With DFT (PBE), we obtain for the (11-20) surface of KCaCO3F in P-6m2 (12.9 Å film) an ionisation energy of 5.7 eV.
With rev-vdW-DF2, we obtain for a sheet of SnPtSe2S2 an ionisation energy of 5.7 eV.
With HSE06 hybrid DFT, we obtain for a (10-10)-oriented hexagonal PbS surface in P6_3mc (10.7 Å thick layer) an ionisation energy of 5.3 eV. Measurements on PbS (Fm-3m) find an ionisation energy of 5 eV (photoemission threshold).
Calculations on the (010) surface of SnSiO4 in P21212 (4.9 Å film) with r2SCAN meta-GGA yield an ionisation energy of 8.4 eV.
Calculations on a (0001)-oriented alpha-quartz SiO2 surface in P3_221 (10.9 Å thick layer) with DFT-LDA yield an ionisation energy of 8.4 eV. As measured, SiO2 (amorphous) has an ionisation energy of 9.4 eV.
Calculations on a (100)-oriented tetragonal Ti2CO2 surface in I-4m2 (9.8 Å thick layer) with DFT-LDA yield an ionisation energy of 4.6 eV.
Calculations on a (010)-oriented monoclinic SnSi2N4 surface in P2_1/m (6.1 Å thick layer) with r2SCAN meta-GGA yield an ionisation energy of 6.1 eV.
With HSE06@PBE, we obtain for a (110)-oriented tetragonal AgGaS2 surface (5.9 Å thick layer) an ionisation energy of 6.8 eV.